Computed values

Formula, Space group, System, Theory, Remark, Result
Cs4Ca4AsPSb2, I4mm, -, r2SCAN0, -, calculated band gap 3.16 eV
CrIr2Rh, Amm2, -, PBEsol, -, mean density of states in a window of roughly ±0.4 eV centred on EF 0.904 states/eV per atom; spin polarization ratio near the Fermi energy 11.70 %; largest local magnetic moment (spin contribution) 0.486 Bohr magnetons
barium osmium fluoride (BaOsF6), R-3m, "(11-20) surface, 7.5 Å thick", PBEsol, -, WF 5.17 eV
ZrMoCN, P3, "Nb incorporated on the Zr sublattice (3-fold site), 1 in every 9 substituted", AM05, doubtful: it includes the strain energy of another functional's geometry, ΔE_sub 0.27 eV
sodium iodate, Pnma, "neutral O monovacancy (site 2 of 2), 40-atom host supercell", r2SCAN0, -, calculated widest gap in the density of states around EF 4.735 eV; calculated gap between the highest occupied and lowest unoccupied levels 4.735 eV
magnesium oxide, Ibam, "S incorporated on the O sublattice (site 1 of 3), 1 in every 24 substituted", HSE06, doubtful: it includes the strain energy of another functional's geometry, ΔE_sub 4.60 eV
strontium gold germanide (SrAu2Ge2), P4/nmm, "(110) surface, 6.7 Å thick", r2SCAN, -, mean nearest-neighbour distance 2.744 angstrom; distance between the top and bottom atomic planes of the slab 4.773 angstrom; minimum interatomic distance 2.565 angstrom
Sc2Te3, R-3c, "(0001) surface, 13.2 Å film", HSE06, -, electron affinity (EA) 4.92 eV
intermetallic NbW4Mo(010) surface, Amm2, 4.7 Å thick, PBEsol, -, mean density of states in a window of roughly ±0.2 eV centred on EF 0.722 states/eV per atom
intermetallic Mn3Al5, P4/mmm, -, PET-OMat-S (machine-learned potential), -, mean atomic volume 13.2 Å³/atom
ZrGe3O8, P2, -, HISS, -, polycrystalline shear modulus in the Voigt-Reuss-Hill approximation 95.87 GPa; isotropic Young's modulus in the Voigt–Reuss–Hill (VRH) scheme 256.1 GPa; excess enthalpy over a mechanical mixture of Pbcn GeO2 and Pbcn ZrO2 56.28 meV/atom; νH 0.336; vL (polycrystal) 7.888 km/s; transverse acoustic velocity vT in polycrystalline form 3.922 km/s
cesium lithium tin chloride (CsLiSnCl6), P312, "(11-20) surface, 9.8 Å thick", HSE06, -, calculated smallest direct gap 2.912 eV
TiZnBi, I4/mmm, "(100) surface, 12.5 Å film", HSE06, -, WF 3.87 eV
Te4O6ClF3, P1, -, HSE06+D3, -, mean nearest-neighbor distance dNN(Cl) 2.388 angstrom
CdInAsS, R3m, -, HSE06, -, calculated smallest direct gap 0.848 eV; orientationally averaged effective hole mass (harmonic average) 0.151 m0
niobium aluminum carbide (Nb3AlC), Cmcm, -, r2SCAN, -, density ρ 7.022 g/cm3; mean nearest-neighbour distance 2.296 angstrom; cell length a 3.245 angstrom; b lattice parameter 10.87 angstrom; c 8.517 angstrom; average distance d_avg from Al to the 8 nearest atoms 2.740 angstrom
magnesium zinc sulfide (Mg2Zn3S5), Imm2, "(100) surface, 3.9 Å thick", LDA, -, VBM depth below vacuum 6.48 eV
lanthanum cobalt antimonide (LaCoSb2), P4/nmm, "(100) surface, 6.5 Å thick", PBEsol, -, largest local magnetic moment (spin contribution) 0.209 Bohr magnetons
Ag5Cu, Cm, -, PBEsol, -, mean density of states in a window of roughly ±0.2 eV centred on EF 0.279 states/eV per atom; polycrystalline shear modulus in the Voigt-Reuss-Hill approximation 31.50 GPa; isotropic Young's modulus in the Voigt–Reuss–Hill (VRH) scheme 87.04 GPa; νH 0.382; vL (polycrystal) 3.957 km/s; transverse acoustic velocity vT in polycrystalline form 1.731 km/s
Sc2Sb2SeS, P4mm, -, r2SCAN, -, excess enthalpy over a mechanical mixture of P4/nmm ScSbS and P4/nmm ScSbSe 8.564 meV/atom
Ni6TiSi3Ge, Amm2, -, LDA, -, mean density of states in a window of roughly ±0.4 eV centred on EF 0.558 states/eV per atom
manganese ruthenium cobalt silicide (MnRuCoSi), F-43m, "(110) surface, 4.0 Å thick", r2SCAN, -, mean density of states in a window of roughly ±0.2 eV centred on EF 0.708 states/eV per atom; spin polarization ratio near the Fermi energy -2.92 %; largest local magnetic moment (spin contribution) 3.604 Bohr magnetons
intermetallic La2InBi5, Cmmm, -, HSE06, -, mean density of states in a window of roughly ±0.4 eV centred on EF 0.495 states/eV per atom
Sc6Sn2N, Fm-3m, "(111) surface, 5.1 Å film", HSE12, doubtful: it includes the strain energy of another functional's geometry, E_surf 1.09 J m-2
intermetallic Mn2Fe3Co, P3m1, -, r2SCAN, -, mean density of states in a window of roughly ±0.4 eV centred on EF 0.938 states/eV per atom; spin polarization ratio near the Fermi energy 33.33 %; largest local magnetic moment (spin contribution) 2.614 Bohr magnetons
Co7Pd4Ni3, P3m1, -, PET-OMat-S (machine-learned potential), -, elastic modulus C44 51.62 GPa; νH 0.333
intermetallic V3Mo2Cr4(10-10) surface, P-3m1, 3.6 Å thick, HSE06, -, WF 4.04 eV
intermetallic Co2AgAl3(110) surface, P4/mmm, 4.0 Å thick, MS-PBEl, doubtful: it includes the strain energy of another functional's geometry, E_surf 1.76 J m-2
chromium germanide (Cr3Ge), Pm-3n, "Au incorporated on the Cr sublattice, 1 in every 24 substituted", OFR2, -, mean density of states in a window of roughly ±0.4 eV centred on EF 0.857 states/eV per atom
platinum tin phosphide (Pt5SnP), P4/mmm, "Pd incorporated on the Pt sublattice (11-fold site), 1 in every 20 substituted", SevenNet-0 (machine-learned potential), -, ΔE_sub -0.34 eV
Al8PAs6Sb, Pmm2, "Si incorporated on the P sublattice, 1 in every 4 substituted", r2SCAN, doubtful, ΔE_sub 2.52 eV
Zr5C3Sn2, P-1, -, HISS, -, mean density of states in a window of roughly ±0.4 eV centred on EF 0.240 states/eV per atom